First-principles data

Formula; System; Functional; Remark; log10(k_rev/s⁻¹) with zero-point energy correction at 125 °C; log10(k_rev/s⁻¹) with zero-point energy correction at 400 °C
V_O near the interfaces of SiO2 on the two polar faces of 4H-SiC; 3.1 Å into the amorphous SiO2 from interface 1, the Si face, (0001), of 4H-SiC against SiO2, total charge 0, reaction: Si-Si + a free H atom → Si• + H-Si, or a bridge of H; r2SCAN + transition-state theory with a kT/h prefactor; "one path at one site in one model; not checked against measurements"; -10.7; -0.8
SiO2 on Si0.5Ge0.5(001) coherently strained to Si; Si dangling bond (backed by two Si and one Ge, a centre of the Pb family) near the interface, 0.9 Å into the Si0.5Ge0.5 from interface 1, total charge 0, reaction: Si-H + H′2 → Si-H′ + HH′; r2SCAN+rVV10 + transition-state theory with a kT/h prefactor; "one path at one site in one model; the products have a lower arrangement; the same calculation in HSE06 missed its lab check"; -16.7; -4.4